First-principles data

crystal  symmetry  case  theory  volume [Å³/atom]
ordered Ge0.4Si0.6  R3m  +2% biaxial strain in the (0001) plane  PET-OMat-S (machine-learned potential)  22.4